Computed values

tetragonal Pd₂Be (No. 139) by LAK (remark: not checked against measurements) → product ρλ of resistivity and mean free path (constant mean free path, along a) 8.85 ×10⁻¹⁶ Ω m², product ρλ of resistivity and mean free path (constant mean free path, along c) 9.99 ×10⁻¹⁶ Ω m², product ρλ of resistivity and mean free path (constant mean free path, averaged over directions) 9.20 ×10⁻¹⁶ Ω m²
B2 RhAl (No. 221), r2SCAN structure by r2SCAN meta-GGA → product ρλ of resistivity and mean free path (constant mean free path) 17.3 ×10⁻¹⁶ Ω m²
Ti5Si3 (P63/mcm) by TASK (remark: not checked against measurements) → product ρλ of resistivity and mean free path (constant mean free path, along a) 27.5 ×10⁻¹⁶ Ω m², product ρλ of resistivity and mean free path (constant mean free path, along c) 16.0 ×10⁻¹⁶ Ω m², product ρλ of resistivity and mean free path (constant mean free path, averaged over directions) 22.2 ×10⁻¹⁶ Ω m²
orthorhombic ZrAu₃ (No. 59), with the a axis shorter than b by LAK (remark: not checked against measurements) → product ρλ of resistivity and mean free path (constant mean free path, along a) 16.9 ×10⁻¹⁶ Ω m², product ρλ of resistivity and mean free path (constant mean free path, along b) 9.43 ×10⁻¹⁶ Ω m², product ρλ of resistivity and mean free path (constant mean free path, along c) 19.8 ×10⁻¹⁶ Ω m², product ρλ of resistivity and mean free path (constant mean free path, averaged over directions) 13.9 ×10⁻¹⁶ Ω m²
ZrCu2Cd (Fm-3m), r2SCAN structure by HSE06 hybrid DFT → product ρλ of resistivity and mean free path (constant mean free path) 17.5 ×10⁻¹⁶ Ω m²
tetragonal Hf₂Pd₂In (No. 127) by DFT (PBEsol) (remark: not checked against measurements; the lattice has imaginary phonons at 295 K in one or more functionals) → product ρλ of resistivity and mean free path (constant mean free path, along a) 31.8 ×10⁻¹⁶ Ω m², product ρλ of resistivity and mean free path (constant mean free path, along c) 8.10 ×10⁻¹⁶ Ω m², product ρλ of resistivity and mean free path (constant mean free path, averaged over directions) 16.1 ×10⁻¹⁶ Ω m²
L12 Al3Zr (Pm-3m), r2SCAN structure by DFT (PBEsol) → product ρλ of resistivity and mean free path (constant mean free path) 9.53 ×10⁻¹⁶ Ω m²
orthorhombic V₃GeN (No. 63), r2SCAN structure, axes a < c < b by LAK (remark: a lower, magnetic state may exist) → product ρλ of resistivity and mean free path (constant mean free path, along a) 12.3 ×10⁻¹⁶ Ω m², product ρλ of resistivity and mean free path (constant mean free path, along b) 13.0 ×10⁻¹⁶ Ω m², product ρλ of resistivity and mean free path (constant mean free path, along c) 10.7 ×10⁻¹⁶ Ω m², product ρλ of resistivity and mean free path (constant mean free path, from the conductivity's mean over directions) 11.9 ×10⁻¹⁶ Ω m²
BaAu (Pnma), r2SCAN structure, axes b < c < a by DFT (PBEsol) → product ρλ of resistivity and mean free path (constant mean free path, along a) 29.6 ×10⁻¹⁶ Ω m², product ρλ of resistivity and mean free path (constant mean free path, along b) 20.5 ×10⁻¹⁶ Ω m², product ρλ of resistivity and mean free path (constant mean free path, along c) 28.9 ×10⁻¹⁶ Ω m², product ρλ of resistivity and mean free path (constant mean free path, from the conductivity's mean over directions) 25.6 ×10⁻¹⁶ Ω m²
hexagonal Nb₅Ge₃B (No. 193), r2SCAN structure by r2SCAN meta-GGA → product ρλ of resistivity and mean free path (constant mean free path, along a) 18.0 ×10⁻¹⁶ Ω m², product ρλ of resistivity and mean free path (constant mean free path, along c) 13.2 ×10⁻¹⁶ Ω m², product ρλ of resistivity and mean free path (constant mean free path, from the conductivity's mean over directions) 16.0 ×10⁻¹⁶ Ω m²
hexagonal WNiP₂ (No. 194), r2SCAN structure by r2SCAN + SOC → product ρλ of resistivity and mean free path (constant mean free path, along a) 21.9 ×10⁻¹⁶ Ω m², product ρλ of resistivity and mean free path (constant mean free path, along c) 21.9 ×10⁻¹⁶ Ω m², product ρλ of resistivity and mean free path (constant mean free path, from the conductivity's mean over directions) 21.9 ×10⁻¹⁶ Ω m²
hexagonal Zr₅CSb₃ (No. 193), r2SCAN structure by DFT (PBEsol) → product ρλ of resistivity and mean free path (constant mean free path, along a) 32.6 ×10⁻¹⁶ Ω m², product ρλ of resistivity and mean free path (constant mean free path, along c) 15.7 ×10⁻¹⁶ Ω m², product ρλ of resistivity and mean free path (constant mean free path, from the conductivity's mean over directions) 24.0 ×10⁻¹⁶ Ω m²